First-principles data

platinum palladium silicide (PtPdSi) [P63/mmc], in the PtNiSi lattice | optB88-vdW (remark: doubtful: it relaxed to a cell whose proportions differ from the given one's by over 8%) | calculated band gap: 0.00 eV
CaCdC2O6 [R-3] | PBE0@PBE | calculated band gap: 6.32 eV
BN [Fmm2] | GW (G0W0 from PBE) | calculated band gap: 4.92 eV [lab value: BN (hexagonal, P63/mmc): band gap = 5.97 eV (bulk)]
Ga2AlP3 [P3m1], +2.4% uniaxial strain along [1-100] | GW (G0W0 from PBE) | calculated band gap: 1.98 eV
ordered Sn0.25Si0.25Ge0.5O2 [P2/m], +3.38% shear deformation between [001] and [010] | LDA | calculated band gap: 2.05 eV
WSeTe [P-6m2], (0001) biaxial strain, ε = +2% | PBE0@PBE | calculated band gap: 1.56 eV
titanium vanadium silicide (Ti3V2Si3) [P63/mcm], under biaxial strain of +3% in the (10-10) plane, other dimensions fixed | PW91 | calculated band gap: 0.00 eV
SiGe [P3m1] | PBE0@PBE | calculated band gap: 1.60 eV [lab value: Si0.5Ge0.5 (alloy, amorphous): optical gap = 1.43 eV (film, hydrogenated a-Si,Ge:H, about 50 at.% Ge, magnetron sputtered, Tauc plot)]
GeSiN2O [Cm] | GGA-PBEsol | calculated band gap: 3.44 eV
Co5Pd3 [C2/m], -4.5% uniaxial strain along [010], other dimensions held | vdW-DF-cx | calculated band gap: 0.00 eV
intermetallic BaHfNi4Al6 [P6/mmm], (0001) biaxial strain, ε = -2.4% | GGA-PBEsol | calculated band gap: 0.00 eV
B3Al3PSb5 [P3m1] | LDA | calculated band gap: 0.00 eV
Ga2AlAs3 [Cm], Cm order with 44% unlike pairs | HSE06@PBE | calculated band gap: 1.46 eV
yttrium hafnium tantalum oxide (YHf2TaO8) [I-4] | revPBE | calculated band gap: 3.94 eV
anatase HfO2 | GGA-PBEsol | calculated band gap: 4.31 eV [lab value: HfO2 (phase not stated): band gap = 6.0 eV]
RuNiSi2 [P21], +2% uniaxial strain along [010] | r²SCAN | calculated band gap: 0.00 eV